compound	case	theory	angle at the hydrogen atom between its bonds to O and Cu [°]	d(H···O) to the closest acceptor that O–H points towards [Å]	donor–acceptor distance d(O···O) for the closest acceptor faced by O–H [Å]	donor–hydrogen–acceptor angle for O–H and the nearest acceptor it faces (O) [°]
zinc oxide	interstitial H complexed with a Cu substitutional on Zn, charge +1, Cs symmetry, atom: the defect's H, with 1 O and 1 Cu as neighbours	r2SCAN	168	2.52	3.34	143